Simulation summary

the reaction Mo(CH2CHCH2)Cp(CO)2(g) + 4 N2H4(g) → Mo(s) + 8 HCN(g) + 2 CO(g) + 9 H2(g) / ωB97M-V with measured sublimation enthalpies (remark: this method missed its lab check) / reaction enthalpy at 298 K: 6.83 eV
α-Al2O3 (space group R-3c), vacancy of O next to a vacancy of O, charge +1, spin 1/2, about Ci symmetry, nucleus: Al with 4 O at 1.85 to 1.97 Å, 3.27 Å from the atom with the most spin, mean of 2 alike / DD-PBE0 on HSE06 geometries / quadrupole coupling eQVzz/h of ²⁷Al: 8.59 MHz / net spin on the atom (in its Voronoi cell): 0.095 electrons
pair of neutral Se and Os atoms in vacuum, state: lowest found, energy reference: free atoms / scalar-relativistic ωB97M-V (remark: not checked against measurements; lacks spin-orbit coupling, which matters here) / interaction energy (1.8 Å apart): 0.380 eV / interaction energy (2 Å apart): -2.688 eV
W (space group Im-3m, no. 229), N atoms dispersed at random in the lattice interstices, 6.0 defects per 100 lattice sites / PBEsol / root-mean-square displacement of the atoms from their lattice sites: 0.14 Å / largest principal strain against the perfect crystal at equal volume (in any cell, uncertain by up to 2 points): 1.1 % / mean number of W neighbors of an interstitial: 5.9
La3TiSb5 (space group P63/mcm, no. 193), r2SCAN-relaxed structure / LAK + Boltzmann transport with a constant relaxation time (remark: the same calculation in r2SCAN missed its lab check on Hall coefficients for a constant mean free path; without dispersion, so weakly bound layers or chains may lie too far apart; the mean Hall coefficient's sign depends on the scattering that is assumed; so anisotropic that a polycrystal's value can lie far from the mean) / ordinary weak-field Hall coefficient at 295 K (negative if electron-like) (field along a): 9.53 ×10⁻¹⁰ m³/C / ordinary weak-field Hall coefficient at 295 K (negative if electron-like) (field along c): -1.69 ×10⁻¹⁰ m³/C / ordinary weak-field Hall coefficient at 295 K (negative if electron-like) (averaged over directions): 5.79 ×10⁻¹⁰ m³/C
HNMe2 adsorbed on amorphous SiO2 with 4.1 F per nm², molecular adsorption, coverage 0.69 nm⁻² / rev-vdW-DF2//r2SCAN+rVV10 (remark: not checked against measurements; one small patch, and a learned potential made the glass; the surface is metastable, as it has a lower form) / adsorption energy (negative if bound): -0.71 eV
a single Ru adatom on Cu(110) / transition-state theory on PBEsol with r2SCAN+rVV10's prefactor (remark: the same calculation in r2SCAN+rVV10 missed its lab check on barriers; the adatom is metastable, as it's lower once it enters or rearranges the surface) / rate per path of hopping in the second easiest direction (25 °C): 2.3e-25 s⁻¹ / rate per path of hopping in the second easiest direction (100 °C): 7.3e-18 s⁻¹ / rate per path of hopping in the second easiest direction (250 °C): 2.5e-09 s⁻¹ / rate per path of hopping in the second easiest direction (400 °C): 0.00014 s⁻¹
gas-phase DEA pathway of Mo(CO)3 with Mo(CO)2⁻ as the ionic fragment and CO as the neutral fragment / PBE0-D3(BJ)//ωB97X-D3(BJ) (remark: not checked against measurements) / thermochemical threshold energy at 0 K: 1.43 eV